First-principles data

crystal & space group & method & remark & energy of mixing from MgF2 and ZnF2 in the P42/mnm structure [meV/atom] \\
\hline
ordered Mg₀.₇₅Zn₀.₂₅F₂ & Immm & PBEsol+D3(BJ) & doubtful: it includes the strain energy of another functional's geometry & 1.598 \\